First-principles data

Calculations on Ag₂Pd₂Ba₇ (space group Imm2) with r2SCAN yield an unscreened plasma frequency of 1.63 eV, a Fermi velocity vF (rms) of 2.30 ×10⁵ m/s, a ρλ of 46.1 ×10⁻¹⁶ Ω m², a lowest free-carrier plasma energy of 1.61 eV, a plasma frequency along the direction where it is highest of 1.67 eV and a product of bulk resistivity and mean free path (ρ0λ) along the optimal axis of 44.4 ×10⁻¹⁶ Ω m². Calculations on GaRh₄Ni₄ (space group I4/mmm) with r2SCAN yield an interband contribution to ε2 at 3 eV of 14 and an interband contribution to ε2 at 5 eV of 5.6. With r²SCAN shifted to the HSE06 gap, we obtain for HoDyNa₂S₄ (space group P2/m) a static refractive index n(0) of 2.22, an optical permittivity ε_opt of 4.92, a refractive index at a wavelength of 589 nm of 2.32, a Δn (long-wavelength limit) of 0.115, a birefringence Δn at 589 nm of 0.142 and an Abbe number of 16. Calculations on C₄H₁₄Cl₄N₂Pd (space group P2₁/c) with r²SCAN+rVV10 yield a number of 2p electrons per carbon atom in filled states of 3.0, a C 2p-band center vs. VBM (occupied states) of -5.54 eV, a number of 3p electrons per chlorine atom in filled states of 5.5 and a Cl 3p-band center vs. VBM (occupied states) of -2.61 eV. Calculations on Th3N4 (space group R-3m) with r²SCAN shifted to the HSE06 gap yield a computed blueshift of the absorption onset from the bandgap of 0.74 eV, a photon energy hν at the 10 per micron onset of direct absorption of 3.28 eV, a direct optical absorption coefficient α at λ = 589 nm of 0.00 per μm and a theoretical maximum power conversion efficiency of a 0.5 μm thick solar cell from direct absorption of 3.1 %. Calculations on C₄H₁₂BN (space group P1̄) with r²SCAN+rVV10 yield an energy spacing of the two uppermost valence bands of 0.03 eV. Calculations on WUB₄ (space group Pbam) with r2SCAN yield a number of 2p electrons per boron atom in filled states of 2.4 and an occupied B 2p band centre relative to EF of -4.79 eV. Calculations on gamma-CuTi-type AgTi with r2SCAN yield a width of the energy range where the principal components of Re ε differ in sign of 0.00 eV and a mean imaginary part of the interband dielectric function from 800 to 2500 nm of 29.